DFT results

GGA-PBEsol predicts that the neutral point defect V_Tm in cubic Laves phase TmAl2 (24-atom simulation cell) has a density of states within about 0.4 eV of the Fermi level of 2.542 states/eV per atom, a spin polarisation near the Fermi level of -78.64 %, a net spin moment of the cell of 9.48 μB and a largest spin moment on one atom of 1.350 μB.